compound, system, method, remark, result
adsorbate-free Si0.5Ge0.5(100) with p(2×2) dimer buckling, "reaction Si2H6 → SiH3* + SiH3*, in-plane cell area 1.22 nm², pressure of the gas 10 Pa", transition-state theory on optB88-vdW//r²SCAN+rVV10, r2SCAN+rVV10 missed its lab check on sticking probabilities; a lower path may exist; one random arrangement of the alloy; with estimated vibrations, "common logarithm of the forward reaction rate coefficient (per second, from the adsorbed state) at 250 °C 3.7"
Mo(CO)6 on AlN(0001) with the top Al atoms 75% NH2- and 25% NH3-covered, molecularly adsorbed at 1.00 per nm², r²SCAN+rVV10, the slab has an unscreened polarization field, shortest non-bonded adsorbate O to surface H distance 2.58 Å
wurtzite Al0.75Sc0.25N with Y on 16.7% of the cation sites, "stress-free, one quasi-random Al28Sc12Y8N48 cell", DFT (r2SCAN), the same calculation in r2SCAN+rVV10 missed its lab check, electromechanical coupling factor kt² 19.4 %
gaseous SeBr3⁺, "singlet, cation of: selenium tribromide", ωB97X-D3(BJ), -, Se–Br interatomic distance (central atom to ligand) 2.254 Å; Br–Se–Br angle 102 degrees
monoclinic (P21/c) Hf0.5Zr0.5O2 with V on 6.25% of cation sites and N on 3.12% of anion sites, "σ = 0, single SQS configuration, Hf15Zr15V2O62N2", HSE06 on r²SCAN+rVV10 geometries, not checked against measurements, "top of the occupied states relative to that of the polar Pca2_1 phase, anion-aligned -0.05 eV; CBM relative to the polar Pca21 phase's CBM, anion-aligned 0.14 eV"
a-Si3N4 with 4.3 NH2/nm² and 4.3 NH/nm², "reaction [C5H7O2]* + Mo(CO)6 → [C5H7O2]Mo(CO)5* + CO at a full inhibitor layer of acetylacetone (enol) (bound by Hacac + NH2* → C5H7O2* + NH3; 3.4 per nm²), in-plane cell area 1.16 nm², pressure of the gas 10 Pa", transition-state theory on r²SCAN+rVV10, not checked against measurements; its edge-sharing tetrahedra may be unusually reactive; one patch of a glass that a learned potential made; the slab has a lower form; with estimated vibrations, "base-10 logarithm of the per-site net rate in s⁻¹ at 150 °C, assuming no competing reactions -7.9; base-10 logarithm of the per-site net rate in s⁻¹ at 250 °C, assuming no competing reactions -6.3; base-10 logarithm of the per-site net rate in s⁻¹ at 350 °C, assuming no competing reactions -5.1"
gaseous Hf(SiH3)(OMe)3⁻, "doublet, anion of: trimethoxo(silyl)hafnium", ωB97X-D3(BJ), the ion is at best metastable, Hf–Si separation 2.788 Å; Hf–O interatomic distance (central atom to ligand) 1.986 Å; minimum O-Hf-O angle 104 degrees; largest ∠O–Hf–O 129 degrees; smallest ∠(O–Hf–Si) 88 degrees; largest oxygen–hafnium–silicon bond angle 150 degrees
"germanium dangling bond with two Ge neighbors and one O neighbor, near the interface between Ge(001) and HfO2", "0.4 Å into the Ge from interface 2, the lower (001) face of Ge against HfO2, total charge 0, reaction: Ge• + H2 → Ge-H + H", r²SCAN+rVV10, "one path at one site in one model; the released atom ends up bonded, not free; more than one step, with one saddle converged; not checked against measurements", apparent activation energy relative to the separated neutral dangling bond and gas-phase H2 0.69 eV